Compound  Symmetry  Functional  Result
HfTiAs2  R3m  r2SCAN meta-GGA  shortest Ti–As distance 2.56 Å; shortest Hf–As distance 2.64 Å
Mn4Pd15Au intermetallic  P4/mmm  r2SCAN meta-GGA  mean Mn Bader volume 10.8 Å3; mean Pd Bader volume 16.0 Å3; mean Au Bader volume 17.2 Å3
Pt2InBi intermetallic  P-6m2  r2SCAN meta-GGA  spectral width of the hyperbolic regime 0.00 eV; average interband dielectric loss factor ε″ over the 800–2500 nm band 18
Ba2PdAu3Al4 intermetallic  P-4m2  r2SCAN meta-GGA  spectral width of the hyperbolic regime 0.00 eV; average interband dielectric loss factor ε″ over the 800–2500 nm band 43
YMn2Pd9 intermetallic  P4/mmm  r2SCAN meta-GGA  partial DOS of Y 4d states at EF per eV and Y atom 0.33; partial DOS of Mn 3d states at EF per eV and Mn atom 0.20; partial DOS of Pd 4d states at EF per eV and Pd atom 0.64
C11H8CdClN3S  P-1  r²SCAN+rVV10  energy separation between the two highest valence bands 0.06 eV
FeCuZn4  Cmmm  r2SCAN meta-GGA  C_abs/V of a small sphere in water (400–700 nm) 13 μm²/μm³; C_abs/V of a small sphere in water (700–1350 nm) 6.1 μm²/μm³
calcium vanadium oxide Ca10V6O25  P-6  r²SCAN shifted to the HSE06 gap  n(0) 1.90; optical dielectric constant 3.62; refractive index at 589 nm 1.95; double refraction at long wavelengths 0.015; Δn at 589 nm 0.015; constringence 28
cesium lithium indium chloride CsLiIn2Cl8  R-3  r²SCAN+rVV10  E_form -1.71 eV per atom
Y3PtAl5 intermetallic  P-62m  r2SCAN meta-GGA  E_form -0.80 eV per atom
ZnTiAs2O6  Cm  r2SCAN meta-GGA  second-order elastic constant C46 9.2 GPa
CaNiGa6 intermetallic  P4/mmm  r2SCAN meta-GGA  second-order elastic constant C11 138 GPa; second-order elastic constant C12 33.8 GPa; second-order elastic constant C13 60.1 GPa; second-order elastic constant C33 133 GPa; second-order elastic constant C44 35.8 GPa; second-order elastic constant C66 32.8 GPa
MgZrZnIn intermetallic  Pmmm  r2SCAN meta-GGA  mean Mg Bader volume 6.6 Å3; mean Zr Bader volume 18.9 Å3; mean Zn Bader volume 23.5 Å3; mean In Bader volume 29.3 Å3
sodium aluminum bromide (NaAlBr4)  Pnma  HSE06 hybrid DFT  computed Eg (direct) 5.51 eV; computed fundamental gap including spin–orbit effects 5.46 eV
cesium copper oxide Cs4CuO2  C2/m  r²SCAN+rVV10  O quadrupolar coupling constant CQ (absolute value) 3.50 MHz; highest O NQR frequency 1.05 MHz
Rb2Zn2SbAs  P-6m2  r²SCAN+rVV10  number of 4p electrons per rubidium atom in filled states 6.0; occupied Rb 4p band centre relative to EF -12.16 eV; number of 3d electrons per zinc atom in filled states 10; occupied Zn 3d band centre relative to EF -7.47 eV; number of 5s electrons per antimony atom in filled states 1.8; occupied Sb 5s band centre relative to EF -9.22 eV
TlPt(SO4)2  C2/m  r2SCAN meta-GGA  cell volume per atom 15.1 A^3/atom
copper indium gallium sulfide Cu2InGaS4  I-4  r2SCAN meta-GGA  effective mass of conduction electrons within the a–b plane 0.15 m₀; c-axis electron effective mass 0.16 m₀
MgMn2(PO4)2  P-1  r²SCAN+U shifted to the HSE06 gap  n(0) 1.65; optical dielectric constant 2.72; refractive index at 589 nm 1.66; double refraction at long wavelengths 0.013; Δn at 589 nm 0.014; constringence 65
MnFeCo2Ga4 intermetallic  C2/m  r2SCAN meta-GGA  partial DOS of Mn 3d states at EF per eV and Mn atom 0.33; partial DOS of Fe 3d states at EF per eV and Fe atom 0.60; partial DOS of Co 3d states at EF per eV and Co atom 0.44; partial DOS of Ga 4s states at EF per eV and Ga atom 0.010; partial DOS of Ga 4p states at EF per eV and Ga atom 0.095
platinum arsenide Pt3As2  C2/c  r2SCAN meta-GGA  R at λ = 450 nm 55 %; R at λ = 550 nm 55 %; R at λ = 633 nm 58 %; R at λ = 650 nm 59 %
Hf5Fe4Co intermetallic  P4/mmm  r2SCAN meta-GGA  partial DOS of Hf 5d states at EF per eV and Hf atom 0.28; partial DOS of Fe 3d states at EF per eV and Fe atom 0.30; partial DOS of Co 3d states at EF per eV and Co atom 0.29
Y5Sb4S  I4/m  r²SCAN+rVV10  product of resistivity and electron mean free path along the least favourable axis 36.9 ×10⁻¹⁶ Ω m²
IrH2F6  P2_1/c  r²SCAN+rVV10  net spin moment 0.00 Bohr magnetons per atom